Calculations on orthorhombic Sc6Ru5Pt (space group No. 65) with r²SCAN yield a λ at the reflectance dip of 450 nm and a reflectivity at the dip wavelength of 38 %.
Calculations on rhombohedral Zr2V3Fe (space group No. 166) with r²SCAN yield a λ at the reflectance dip of 400 nm and a reflectivity at the dip wavelength of 54 %.
With r²SCAN, we obtain for cubic TiRuIrIn (space group No. 216) a λ at the reflectance dip of 530 nm and a reflectivity at the dip wavelength of 50 %.
Calculations on Er5Mg24 (space group I-43m) with r²SCAN yield a λ at the reflectance dip of 510 nm and a reflectivity at the dip wavelength of 67 %.
Calculations on tetragonal Ba2Cd (space group No. 139) with r2SCAN+rVV10 yield a λ at the reflectance dip of 480 nm and a reflectivity at the dip wavelength of 41 %.
With r²SCAN, we obtain for tetragonal Ca5Pt2Bi (space group No. 140) a λ at the reflectance dip of 730 nm and a reflectivity at the dip wavelength of 32 %.
Calculations on HfFeRhSn (space group F-43m) with r²SCAN yield a λ at the reflectance dip of 600 nm and a reflectivity at the dip wavelength of 38 %.
With r²SCAN, we obtain for RuPd4Al5 (space group P4/mmm) a λ at the reflectance dip of 420 nm and a reflectivity at the dip wavelength of 27 %.
With r²SCAN, we obtain for AgRhSnS3 (space group Cmcm) a λ at the reflectance dip of 450 nm and a reflectivity at the dip wavelength of 35 %.
With r²SCAN, we obtain for cubic Sc4P3 (space group No. 220) a λ at the reflectance dip of 500 nm and a reflectivity at the dip wavelength of 32 %.
Calculations on hexagonal YFe6Sn6 (space group No. 191) with r²SCAN yield a λ at the reflectance dip of 460 nm and a reflectivity at the dip wavelength of 47 %.
With r²SCAN, we obtain for SmAg2In (space group Fm-3m) a λ at the reflectance dip of 400 nm and a reflectivity at the dip wavelength of 44 %.
With r²SCAN, we obtain for tetragonal CaPd4Cu2 (space group No. 139) a λ at the reflectance dip of 400 nm and a reflectivity at the dip wavelength of 44 %.
Calculations on Ca2Ge2Sb (space group P4/mbm) with r2SCAN+rVV10 yield a λ at the reflectance dip of 410 nm and a reflectivity at the dip wavelength of 45 %.
With r²SCAN, we obtain for monoclinic MgAu2Ge (space group No. 11) a λ at the reflectance dip of 670 nm and a reflectivity at the dip wavelength of 63 %.
With r²SCAN, we obtain for Ba3Lu2O7 (space group I4/mmm) a λ at the reflectance dip of 460 nm and a reflectivity at the dip wavelength of 2 %.
With r²SCAN, we obtain for rhombohedral PdPt3Al4 (space group No. 146) a λ at the reflectance dip of 500 nm and a reflectivity at the dip wavelength of 44 %.
With r²SCAN, we obtain for tetragonal Ca2PdCu3P4 (space group No. 115) a λ at the reflectance dip of 520 nm and a reflectivity at the dip wavelength of 29 %.
With r²SCAN, we obtain for tetragonal SrPd4Ag2 (space group No. 139) a λ at the reflectance dip of 460 nm and a reflectivity at the dip wavelength of 42 %.
With r²SCAN, we obtain for tetragonal NbAl (space group No. 123) a λ at the reflectance dip of 440 nm and a reflectivity at the dip wavelength of 45 %.
Calculations on tetragonal MnCoPt2 (space group No. 123) with r²SCAN yield a λ at the reflectance dip of 690 nm and a reflectivity at the dip wavelength of 59 %.
Calculations on Y4Ga2O (space group I4/mmm) with r²SCAN yield a λ at the reflectance dip of 480 nm and a reflectivity at the dip wavelength of 41 %.
With r²SCAN, we obtain for Sc4Ir5In (space group P4/mmm) a λ at the reflectance dip of 410 nm and a reflectivity at the dip wavelength of 31 %.
With r²SCAN, we obtain for hexagonal SrCaGa2Sn2 (space group No. 194) a λ at the reflectance dip of 490 nm and a reflectivity at the dip wavelength of 49 %.